Computed values

LiRuO3 [R-3] / DFT (r2SCAN) / net magnetic moment: 0.00 μB/atom